Calculated properties

crystal  space group  system  theory  remark  result  experimental value
SrSiO3  Pm-3m  H substituting for O, 1 in 24  r²SCAN+D3(BJ)  -  substitution energy 5.98 eV  -
YNbN2O  Pmc21  -  PBEsol+DMFT  -  largest lasting moment of a d shell in the paramagnet 0.025 μB; largest instantaneous moment of a d shell 1.482 μB  -
monoclinic RhPt₂Ge₄  C2/m  -  DFT-PBEsol  -  density of states within about 0.2 eV of the Fermi level 0.250 states/eV per atom  -
orthorhombic Ag₁₄GaSn  Amm2  neutral silver vacancy (site 6 of 7), 32-atom supercell, elemental reference states  DFT (r2SCAN)  -  formation energy 0.34 eV  -
Co2AgAl3  P4/mmm  (110) surface, 4.0 Å film  MS-PBEl  doubtful: it includes the strain energy of another functional's geometry  surface energy 1.76 J/m2  -
HfS3  P21/m  Ga substituting for S (site 2 of 3), 1 in 24  r²SCAN+SOC  -  computed widest gap near the Fermi level 0.611 eV; computed gap between filled and empty levels 0.000 eV  undoped HfS3 (ZrSe3 type, P21/m): optical gap = 2.8 eV (optical absorption)
CuPN2  I-42d  Pt substituting for Cu, 1 in 8  SevenNet-l3i5 (machine-learned potential)  -  substitution energy 2.60 eV  -
rhombohedral La₂Zr₃Zn₂  R3m  -  hybrid DFT (HSE06)  -  computed band gap 0.00 eV  -
tetragonal K₄InBr₅  I4/m  (001) facet, 13.1 Å thin film  HISS  -  electron affinity 1.19 eV  -
ZrTeHI  -  substitutional selenium impurity at the tellurium site in a sheet, 1 in every 9 substituted  GAM  doubtful  ionization energy 4.36 eV  -
CaMgPd2Si2  P-3m1  Au substituting for Pd, 1 in 18  MACE-MPA-0 (machine-learned potential)  -  substitution energy 0.44 eV  -
Hf2NbTe6  C2/m  sheet, 1 layer  r²SCAN+D3(BJ)  -  formation energy -0.69 eV/atom  -
triclinic MgZn₂Hg₂Se₂Te₃  P1  -  PET-MAD-S 1.6+D3(BJ) (machine-learned potential)  -  bulk modulus 47 GPa  -
orthorhombic W₂SSe₃  Imm2  neutral interstitial tungsten, 24-atom supercell  hybrid DFT (HSE06)  doubtful: the cells may differ in a second way, such as a distortion that only some of them made, so their differences needn't come from the stated change  computed widest gap near the Fermi level 0.249 eV  -
hexagonal WAl₅  P6₃22  substitutional bismuth impurity at the aluminum site (site 3 of 3), 1 in every 30 substituted  DFT (r2SCAN)  -  density of states within about 0.4 eV of the Fermi level 0.221 states/eV per atom  -
tetragonal Pu₂AsP  P4/mmm  -  HSE12s  -  volume 25.0 Å³/atom  -
tetragonal LaSnO  P4/nmm  substitutional carbon impurity at the oxygen site, 1 in every 8 substituted  DFT-PBEsol  -  substitution energy 8.05 eV  -
Cu2Au7  P-31m  -  rMS-RPBEl  -  volume 16.0 Å³/atom  -
cubic SiN₂  Pa3̄  substitutional fluorine impurity at the nitrogen site, 1 in every 16 substituted  DFT (r2SCAN)  -  substitution energy -0.22 eV  -
rhombohedral LaIr₂PdAl₄  R3̄m  (101̄0) facet, 6.1 Å thin film  hybrid DFT (HSE06)  -  density of states within about 0.2 eV of the Fermi level 0.434 states/eV per atom  -
trigonal Li₂H₆PtO₆  P3̄  two-dimensional crystal, 1-layer  HSEsol  -  computed smallest direct gap 4.948 eV  -
MgAl2Te4  C2  -  DFT-PBEsol  doubtful  mean electron effective mass 0.40 m_e  -
monoclinic In₅GaAs₃Sb₃  Cm  neutral indium vacancy (site 1 of 5), 36-atom supercell, elemental reference states  MACE-MPA-0 (machine-learned potential)  -  formation energy 1.52 eV  -
trigonal Ru₂NiCu₅  P3m1  (112̄0) facet, 6.4 Å thin film  HISS  -  computed band gap 0.00 eV  -